| formula | symmetry | system | theory | remark | result |
|---|---|---|---|---|---|
| Sr<sub>4</sub>AuZn<sub>3</sub> | Pmm2, no. 25 | - | PET-MAD-S 1.6 (machine-learned potential) | - | ΔH<sub>f</sub> -0.4 eV atom⁻¹ |
| LiBGeS<sub>4</sub> | C2, no. 5 | - | r2SCAN | - | ΔE relative to the I-4 ordered structure (100% unlike pairs) 146.8 meV per atom |
| SrPbOSe2 | Pnma | - | PBEsol | - | near-Fermi-level density of states (DOS, window half-width ≈ 0.4 eV) 0.266 states/eV per atom |
| PdNi | Cmcm, no. 63 | spins alternating (001) planes | PBEsol+SOC | doubtful: it includes the strain energy of another functional's geometry | ΔE relative to the ferromagnetic (FM) start 99.66 meV per Ni atom |